Calculated properties

crystal  space group  system  functional  remark  net magnetization [μ_B/atom]
DyFe3B2  P6/mmm  -  PBEsol+SOC  doubtful: a reported test of magnetic order or of stability may not show what is said of it  1.19
Co4Fe3Pd3  P3m1, trigonal  -  GGA-PBEsol  -  1.56
MoO6RbTe  P-31m, trigonal  -  GGA-PBEsol  -  0.04
C6Cs2FeMnN6  Fm-3m, cubic  -  PBEsol+SOC  -  0.31
Mn2NiPd3  C2/m, monoclinic  -2.4% uniaxial strain along [010], other dimensions held  GGA-PBEsol  -  1.49
Br3Fe  R-3, rhombohedral  -  DFT-LDA  -  0.00
CrS4Se2V2  P3m1, trigonal  -  r²SCAN+rVV10  -  0.42
FeGa5U  P4/mmm, tetragonal  +3% uniaxial strain along [110], other dimensions held  GGA-PBEsol  doubtful  0.17